With r2SCAN+rVV10, we obtain for C12H9BrClN3O3 (Cc, No. 9) a ρ_calc of 1.92 g/cm³.
Calculations on YTaIr2Al (I-4m2, No. 119) with r²SCAN (remark: elastically unstable) yield a ρ_calc of 11.9 g/cm³.
With r2SCAN+rVV10, we obtain for BaAu2Sb2 (P4/nmm, No. 129) a ρ_calc of 9.75 g/cm³.
With r²SCAN, we obtain for Ba5Sr4Mg (P4/mmm, No. 123) a ρ_calc of 3.03 g/cm³.
Calculations on SrMg2MnSe4 (Cmcm, No. 63) with r²SCAN (remark: elastically unstable) yield a ρ_calc of 4.45 g/cm³.
Calculations on Ca4SiN (Cmcm, No. 63) with r2SCAN+rVV10 (remark: elastically unstable) yield a ρ_calc of 2.25 g/cm³.
Calculations on Ti6InSb (Pm-3, No. 200) with r²SCAN yield a ρ_calc of 5.96 g/cm³.
With r2SCAN+rVV10, we obtain for Ba5P2O2 (Fmmm) a ρ_calc of 4.65 g/cm³.